Calculated properties

compound; space group; theory; remark; energy of mixing from Ag and Au in the Fm-3m structure [meV/atom]
tetragonal AuAg; P4/mmm, no. 123; WC; doubtful: it includes the strain energy of another functional's geometry; -62.77